Calculated properties

Ru in P6_3/mmc, hexagonal, randomly distributed substitutional Cu on Ru sites, concentration of 12.0 per 100 host sites
functional: DFT (PBEsol)
d_min(Cu–Cu): 2.54 Å
shortest Cu–Ru distance: 2.58 Å
d_min(Ru–Ru): 2.56 Å